DFT results

[PBEsol] Al4VO7 (No. 63), neutral vacant vanadium site (Va_{V}), supercell of 48 atoms (remark: doubtful): theoretical widest gap near the Fermi level = 1.736 eV
[mBEEF] Ga4Nb2Ti(101) surface (No. 139), 12.6 Å thick (remark: doubtful: it includes the strain energy of another functional's geometry): surface energy = 1.7 J/m²
[r²SCAN] Sn4Ga2Mn6Y (No. 191), Pb at the Sn position (Pb_{Sn}) (8-fold site), substituted fraction x = 1/12: density of states within about 0.4 eV of the Fermi level = 0.612 states/eV per atom, spin polarisation near the Fermi level = -33.36 %, net spin moment of the cell = 44.81 μB, largest spin moment on one atom = 2.855 μB
[HSE06] Rh4RuHf5(110) surface (No. 123), 4.6 Å thick: work function = 3.9 eV
[HSE06] SnCuBa (No. 187), Ni at the Cu position (Ni_{Cu}), substituted fraction x = 1/8: substitution energy = 0.4 eV
[HSE06] SnPd4(100) surface (No. 43), 7.2 Å thick (remark: doubtful: it includes the strain energy of another functional's geometry): surface energy = 1.0 J/m²
[HSE06] Sr2SbSnP (No. 2): theoretical widest gap near the Fermi level = 0.885 eV, theoretical gap between filled and empty levels = 0.885 eV
[r²SCAN] Ir2Nb5Zr (No. 115): lattice constant a = 5.182 Å, lattice constant c = 5.198 Å, density = 11.18 g/cm³, mean distance to the nearest neighbour = 2.660 Å, mean distance from Nb to its 14 nearest neighbours = 3.014 Å
[HSE06] Ti4Zr2NbHfAs4 (No. 38): energy of formation = -1.0 eV per atom
[HSEsol] GaCaI3(110) surface (No. 12), 6.5 Å thick: theoretical band gap = 3.9 eV
[PBE0+SOC] Zn2BeTe2Se (No. 8): theoretical band gap = 2.6 eV
[BEEF-vdW] YGa2 (P6/mmm): density of states within about 0.4 eV of the Fermi level = 0.459 states/eV per atom
[HSE06] Sr2Ag2ZrSe3S2 (C2/m): energy of formation = -1.4 eV per atom
[PBEsol] Ag2TeI6, Bi at the Te position (Bi_{Te}) in a sheet, substituted fraction x = 1/4: work function = 5.7 eV
[MGGAC] AgMgSr, (100) film, ≈8-Å-thick layer with the outermost Ag substituted by Cu, indices in the ordered crystal's lattice basis (remark: doubtful): density of states within about 0.2 eV of the Fermi level = 0.564 states/eV per atom
[PBEsol] Bi4Sc2Ba3 (No. 12), neutral Sc-on-Bi antisite defect (Sc_{Bi}) (3-fold site), supercell of 27 atoms (remark: doubtful: the moment doesn't fit the electron count, so bands are partly filled on this k-mesh): net spin moment of the cell = 2.263 μB, largest spin moment on one atom = 0.609 μB
[HSEsol] Fe2Ti3Zr6Hf3Se4 (No. 157): density of states within about 0.4 eV of the Fermi level = 0.505 states/eV per atom
[PBEsol+DMFT] Au8Cr (No. 139), Pd at the Au position (Pd_{Au}) (next to 10 Au and 2 Cr), substituted fraction x = 1/24: largest lasting moment of a d shell in the paramagnet = 4.478 μB, largest instantaneous moment of a d shell = 4.540 μB
[r²SCAN] scheelite HfGeO4, Au at the Ge position (Au_{Ge}), substituted fraction x = 1/4: substitution energy = 7.5 eV
[LDA] Al2PtCo (No. 4) (remark: doubtful: it includes the strain energy of another functional's geometry): energy of formation = -0.8 eV per atom
[rVV10] Mn3NbTiHf (No. 139): density of states within about 0.4 eV of the Fermi level = 0.926 states/eV per atom, spin polarisation near the Fermi level = -32.93 %, largest spin moment on one atom = 1.420 μB
[mBEEF] Fe2Yb (No. 194), Co at the Fe position (Co_{Fe}) (site 1 of 2), Co doping level: 12.5% (remark: 4f moments left out): density of states within about 0.4 eV of the Fermi level = 0.972 states/eV per atom, spin polarisation near the Fermi level = -62.19 %, net spin moment of the cell = 17.23 μB, largest spin moment on one atom = 2.440 μB
[r2SCAN+rVV10] Al12CoMn (No. 38), neutral Mn-on-Al antisite defect (Mn_{Al}) (next to 9 Al and 2 Co), supercell of 42 atoms (remark: doubtful): density of states within about 0.4 eV of the Fermi level = 0.304 states/eV per atom, spin polarisation near the Fermi level = -5.72 %, net spin moment of the cell = 4.288 μB, largest spin moment on one atom = 3.669 μB
[N12-SX] ScKSe2(11-20) surface (No. 164), 13.7 Å thick: theoretical band gap = 2.4 eV